Calculated properties

crystal & symmetry & system & functional & remark & result \\
\hline
amorphous Ga-Zn-O with Ga:Zn = 5:1 & - & O atom (bonded to 3 Ga; 2.81 Å from the defect) at an O vacancy with one H 2.2 Å away (charge -1; as H on metal; the missing O was bonded to 2 Ga and 1 Zn; the metals nearest to the vacant site are Ga at 1.4 Å, Ga at 1.6 Å, Zn at 2.4 Å, Ga at 2.7 Å and Zn at 3.1 Å) & DFT (r2SCAN) & not checked against measurements; a learned potential made the glass; metals trap two of the electrons; without the cell's charged background, about 0.2 eV higher per unit of positive charge; with the core hole its sign may differ & initial-state ΔBE(O 1s) vs. the O mean in the defect-free film 0.04 eV; initial-state ΔBE(O 1s) vs. the same atom without the defect -0.19 eV \\
homogeneous gas-phase protolytic reaction between WCl₅ and HBr producing WBrCl₄ and HCl & - & - & PW6B95-D3(BJ)//ωB97X-D3(BJ) & the same calculation in ωB97M-V missed its lab check on transition metals' reaction enthalpies; strong spin-orbit coupling is left out & ΔH_r(T = 298 K) -6.3 kJ/mol \\
bixbyite In2O3 & Ia-3 & Se on O's site, net spin 0 μB at charge +6 and 1 μB at charge +5 & hybrid DFT (HSE06) & it has rearranged away from the named sites; one charge is never the lowest (negative U); an unsure charge correction; one vibration describes it poorly; from an extrapolated curve; such barriers missed their lab check, and real ones can be far lower & classical electron trapping barrier from configuration-coordinate potential energy curves, defect charge +6 before capture 0.06 eV; Marcus barrier height for electron trapping at the defect with charge +6 0.05 eV \\
alpha-Al₂O₃ & R-3c & Zn on the Al site complexed with Zn on the Al site, charge 0, spin 1, about Ci symmetry, nucleus: O with 3 Al at 1.85 to 1.93 Å and 1 Zn at 2.10 Å, 2.51 Å from the atom with the most spin, mean of 2 alike & r²SCAN on HSE06 geometries & HSE06, which gave the structure, may spread the hole too far & ¹⁷O C_Q 2.39 MHz; spin-up minus spin-down electron count in the atom's Voronoi cell 0.089 electrons \\
outward diffusion of F at the Si/Ti-terminated Ti5Si3(0001) surface & - & 2.1 F atoms/nm², from its most stable site 2.15 to 4.3 Å deep to that up to 2.15 Å deep & BEEF-vdW + harmonic transition-state theory on rescaled rev-vdW-DF2 geometries and vibrations & not checked against measurements & log10 k (k in s⁻¹) at 200 °C -8.2; log10 k (k in s⁻¹) at 300 °C -4.6; log10 k (k in s⁻¹) at 400 °C -2.1 \\
wurtzite AlN & - & Mo on the Al site, charge -1, spin 2, about C1 symmetry, nucleus: N with 3 Al at 1.82 to 1.84 Å and 1 Mo at 2.18 Å, 2.18 Å from the atom with the most spin & r²SCAN on HSE06 geometries & the sign means little, as η is near 1 & quadrupolar coupling constant C_Q for nitrogen-14 0.32 MHz \\
Ir(acac)3 adsorbate on the (211) face of Ir bearing an adlayer of 2.2 silicon atoms per square nanometer & - & 1.82 nm² cell, acac: acetylacetonate & rev-vdW-DF2 & - & Bader charge on the adsorbate (net) -0.60 e; work function shift upon adsorption -1.62 eV; highest harmonic vibrational frequency of the adsorbate 3113 cm⁻¹ \\
monoclinic HfO₂ & - & La on the Hf site complexed with N on the O site, charge -1, spin 1/2, on the O site with 4 Hf at a mean 2.20 Å, about C1 symmetry, nucleus: N with 3 Hf at 2.17 to 2.24 Å and 1 La at 2.42 Å, part of the defect and with the most spin & r²SCAN on HSE06 geometries & this charge is never the stable one; in a test radical the isotropic part was over 25% off the all-electron value & isotropic hyperfine parameter A_iso of ¹⁴N 42.3 MHz; ¹⁴N dipolar HFCC A_dip (A∥ = A_iso + 2A_dip) 36.4 MHz \\